Computed values

| formula | space group | functional | direct-transition absorption onset at α = 1 × 10⁴ cm⁻¹ [eV] | computed absorption edge offset above E_g [eV] | direct-transition absorption onset at α = 10 × 10⁴ cm⁻¹ [eV] | coefficient of direct absorption for 589 nm light [per μm] | ideal solar cell efficiency for a 0.5 μm thick absorber with direct absorption only [%] |
|---|---|---|---|---|---|---|---|
| FrMnF3 (francium manganese fluoride) | R-3m, No. 166 | r2SCAN+U shifted to the HSE06 gap | 6.30 | 1.44 | 7.58 | 0.00 | 0.0 |
| CsCrF6 | R-3m | r2SCAN+U shifted to the HSE06 gap | 4.31 | 1.45 | 4.73 | 0.00 | 1.2 |